First-principles data

a-InZnO (In:Zn = 1:1), O atom (bonded to 2 In and 2 Zn; 3.84 Å from the defect) at interstitial H (charge +1; as a hydroxyl; nearest metals In at 2.6 Å, Zn at 2.6 Å, In at 2.6 Å, In at 2.7 Å and In at 3.2 Å) by r2SCAN (remark: not checked against measurements; a learned potential made the glass; without the cell's charged background, about 0.2 eV higher per unit of positive charge; with the core hole its sign may differ) → O 1s XPS binding energy shift (initial-state approximation) referenced to the mean of all O sites in the defect-free film 0.15 eV, initial-state O 1s core-level shift (CLS) from the same atom's binding energy in the pristine structure 0.08 eV
amorphous In-Ga oxide (In:Ga = 2:1), O atom (bonded to 4 In; 1.94 Å from the defect) at an O vacancy (charge +2; the missing O was bonded to 2 In and 1 Ga; nearest metals In at 2.0 Å, In at 2.1 Å, Ga at 2.4 Å, In at 2.9 Å and Ga at 3.4 Å) by r2SCAN (remark: not checked against measurements; a learned potential made the glass; includes a lasting rearrangement of the glass; without the cell's charged background, about 0.2 eV higher per unit of positive charge; with the core hole its sign may differ) → O 1s XPS binding energy shift (initial-state approximation) referenced to the mean of all O sites in the defect-free film -0.46 eV, initial-state O 1s core-level shift (CLS) from the same atom's binding energy in the pristine structure -0.08 eV
a-GaZnO (Ga:Zn = 5:1), O atom (bonded to 3 Ga; 2.84 Å from the defect) at an O vacancy holding two H (charge 0; as two H on metals; the missing O was bonded to 2 Ga and 1 Zn; nearest metals Ga at 1.7 Å, Ga at 1.9 Å, Zn at 2.0 Å, Ga at 3.0 Å and Ga at 3.2 Å) by r2SCAN (remark: not checked against measurements; a learned potential made the glass; with the core hole its sign may differ) → O 1s XPS binding energy shift (initial-state approximation) referenced to the mean of all O sites in the defect-free film 0.10 eV, initial-state O 1s core-level shift (CLS) from the same atom's binding energy in the pristine structure 0.21 eV
a-InZnO (In:Zn = 2:1), O atom (neighbours In at 2.10 Å (which has 5 O), In at 2.15 Å (3 O), In at 2.20 Å (6 O); 3.15 Å from the defect) at an O vacancy (charge 0; the missing O was bonded to 3 In; nearest metals In at 1.6 Å, In at 2.0 Å, In at 2.4 Å, Zn at 3.1 Å and In at 3.5 Å) by r2SCAN (remark: not checked against measurements; a learned potential made the glass; with the core hole its sign may differ) → O 1s XPS binding energy shift (initial-state approximation) referenced to the mean of all O sites in the defect-free film 0.08 eV, initial-state O 1s core-level shift (CLS) from the same atom's binding energy in the pristine structure 0.72 eV
a-GaZnO (Ga:Zn = 1:1), O atom (bonded to 1 Ga and 3 Zn; 3.06 Å from the defect) at an O vacancy (charge +2; the missing O was bonded to 4 Zn; nearest metals Zn at 1.8 Å, Zn at 2.1 Å, Zn at 2.4 Å, Zn at 2.5 Å and Ga at 3.0 Å) by r2SCAN (remark: not checked against measurements; a learned potential made the glass; without the cell's charged background, about 0.2 eV higher per unit of positive charge; with the core hole its sign may differ) → O 1s XPS binding energy shift (initial-state approximation) referenced to the mean of all O sites in the defect-free film 0.15 eV, initial-state O 1s core-level shift (CLS) from the same atom's binding energy in the pristine structure 0.17 eV
amorphous Ga-Zn oxide (Ga:Zn = 2:1), O atom (bonded to 2 Ga and 1 Zn; 3.03 Å from the defect) at interstitial H (charge +1; as a hydroxyl; nearest metals Ga at 2.2 Å, Ga at 2.4 Å, Ga at 2.6 Å, Ga at 3.1 Å and Zn at 3.3 Å) by r2SCAN (remark: not checked against measurements; a learned potential made the glass; without the cell's charged background, about 0.2 eV higher per unit of positive charge; with the core hole its sign may differ) → O 1s XPS binding energy shift (initial-state approximation) referenced to the mean of all O sites in the defect-free film -0.21 eV, initial-state O 1s core-level shift (CLS) from the same atom's binding energy in the pristine structure -0.03 eV
amorphous indium gallium zinc oxide with an atomic ratio of In:Ga:Zn = 3:1:2, O atom (bonded to 2 In and 1 Ga; 2.58 Å from the defect) at an O vacancy with one H 4.4 Å away (charge -1; as H on metal; the missing O was bonded to 3 In; the metals nearest to the vacant site are In at 1.5 Å, In at 2.2 Å, Ga at 2.5 Å, In at 2.7 Å and In at 3.5 Å) by r2SCAN (remark: not checked against measurements; a learned potential made the glass; it may ionize in a larger cell; metals trap two of the electrons, and in HSE06 such forms are almost never as stable as charge +1; includes a lasting rearrangement of the glass; without the cell's charged background, about 0.2 eV higher per unit of positive charge; with the core hole its sign may differ) → O 1s XPS binding energy shift (initial-state approximation) referenced to the mean of all O sites in the defect-free film -0.10 eV, initial-state O 1s core-level shift (CLS) from the same atom's binding energy in the pristine structure 0.20 eV
amorphous indium gallium zinc oxide with an atomic ratio of In:Ga:Zn = 3:2:1, O atom (bonded to 3 In and 1 Zn; 2.49 Å from the defect) at an O vacancy (charge 0; the missing O was bonded to 4 In; nearest metals In at 1.7 Å, In at 2.1 Å, In at 2.1 Å, In at 2.3 Å and Ga at 3.3 Å) by r2SCAN (remark: not checked against measurements; a learned potential made the glass; with the core hole its sign may differ) → O 1s XPS binding energy shift (initial-state approximation) referenced to the mean of all O sites in the defect-free film 0.31 eV, initial-state O 1s core-level shift (CLS) from the same atom's binding energy in the pristine structure 0.51 eV
amorphous indium gallium zinc oxide with an atomic ratio of In:Ga:Zn = 2:1:3, O atom (bonded to 4 Zn; 3.48 Å from the defect) at interstitial H (charge +1; as a hydroxyl; nearest metals Zn at 2.4 Å, Zn at 2.5 Å, Zn at 2.6 Å, Ga at 2.9 Å and Zn at 3.2 Å) by r2SCAN (remark: not checked against measurements; a learned potential made the glass; includes a lasting rearrangement of the glass; without the cell's charged background, about 0.2 eV higher per unit of positive charge; with the core hole its sign may differ) → O 1s XPS binding energy shift (initial-state approximation) referenced to the mean of all O sites in the defect-free film 0.02 eV, initial-state O 1s core-level shift (CLS) from the same atom's binding energy in the pristine structure -0.03 eV
amorphous indium gallium zinc oxide with an atomic ratio of In:Ga:Zn = 2:1:2, O atom (bonded to 2 Ga and 1 Zn; 2.66 Å from the defect) at an O vacancy holding one H (charge -1; as H on metal; the missing O was bonded to 3 In and 1 Ga; nearest metals Ga at 1.8 Å, In at 2.2 Å, In at 2.4 Å, In at 2.5 Å and Ga at 3.4 Å) by r2SCAN (remark: not checked against measurements; a learned potential made the glass; it may ionize in a larger cell; metals trap two of the electrons, and in HSE06 such forms are almost never as stable as charge +1; without the cell's charged background, about 0.2 eV higher per unit of positive charge; with the core hole its sign may differ) → O 1s XPS binding energy shift (initial-state approximation) referenced to the mean of all O sites in the defect-free film 0.34 eV, initial-state O 1s core-level shift (CLS) from the same atom's binding energy in the pristine structure 0.44 eV
a-GaZnO (Ga:Zn = 1:2), O atom (bonded to 1 Ga and 3 Zn; 3.98 Å from the defect) at interstitial H (charge -1; as a hydroxyl; nearest metals Ga at 2.3 Å, Ga at 2.5 Å, Ga at 2.5 Å, Zn at 3.0 Å and Zn at 3.5 Å) by r2SCAN (remark: not checked against measurements; a learned potential made the glass; metals trap two of the electrons, and in HSE06 such forms are almost never as stable as charge +1; without the cell's charged background, about 0.2 eV higher per unit of positive charge; with the core hole its sign may differ) → O 1s XPS binding energy shift (initial-state approximation) referenced to the mean of all O sites in the defect-free film 0.03 eV, initial-state O 1s core-level shift (CLS) from the same atom's binding energy in the pristine structure -0.15 eV
a-InZnO (In:Zn = 1:2), O atom (bonded to 1 In and 2 Zn; 2.94 Å from the defect) at interstitial H (charge +1; as a hydroxyl; nearest metals Zn at 2.2 Å, In at 2.5 Å, In at 2.7 Å, Zn at 2.8 Å and Zn at 2.9 Å) by r2SCAN (remark: not checked against measurements; a learned potential made the glass; without the cell's charged background, about 0.2 eV higher per unit of positive charge; with the core hole its sign may differ) → O 1s XPS binding energy shift (initial-state approximation) referenced to the mean of all O sites in the defect-free film -0.24 eV, initial-state O 1s core-level shift (CLS) from the same atom's binding energy in the pristine structure 0.13 eV